Calculated properties

At the DFT-r2SCAN level, the (301) face of orthorhombic Y3Au [Pnma] shows a vacuum work function of 3.21 eV.

According to r2SCAN+rVV10, the (100) surface of SiTe [Fm-3m] has a surface energy per unit area of 0.43 J m⁻².

At the G0W0@r2SCAN level, P2O3F4 [Pcca] shows a theoretical min. direct gap (G0W0, incl. SOC) of 10.65 eV and a theoretical minimum direct gap minus fundamental gap from G0W0 with spin-orbit coupling of 0.00 eV.

At the DFT-r2SCAN level, the (110) face of tetragonal ScIn [P4/mmm] shows a vacuum work function of 3.82 eV.

At the DFT-HSE06 level, tetragonal ZnIn2SnN4 [I-42m] shows a theoretical band gap of 0.80 eV.

At the DFT-r2SCAN level, Na2Mg3F8 [R-3m] shows a total magnetic moment per atom of 0.00 μB per atom.

According to DFT-HSE06, tetragonal SrBe2N2 [I4/mcm] has a theoretical smallest direct gap of 3.25 eV.

According to DFT-r2SCAN, the (201) face of orthorhombic Ho4BS3 [Cmmm] has a surface energy per unit area of 0.86 J m⁻².

At the DFT-r2SCAN level, the (102) surface of BaPt2S3 [P41212] (remark: may be polar) shows a surface energy per unit area of 0.86 J m⁻².

According to PBEsol+U+V, monoclinic InV2O6 [C2/m] (element: V) has a mean U_LR of 6.80 eV, a mean extended Hubbard parameter V for metal–ligand pairs (linear response) of 1.33 eV and a d-orbital contribution to the valence band maximum from PBEsol+U+V of 32 %.

At the DFT-r2SCAN level, cubic YCu4In [F-43m] shows an average volume per atom of 15.4 A^3/atom.

At the DFT-r2SCAN level, the (11-20) face of rhombohedral FeCo6 [R-3] shows a surface energy per unit area of 2.67 J m⁻².